## CdHgZnS3 (P3m1)
Stillinger-Weber (force field) results
incompressibility: 78 GPa

## CoNiCu2 (P-6m2)
EAM (force field) results
incompressibility: 133 GPa